First-principles data

| Formula | Symmetry | Functional | ΔH_f [eV/atom] |
|---|---|---|---|
| AuCs2AsI6 | P4/mmm, no. 123 | DFT-r2SCAN | -0.9 |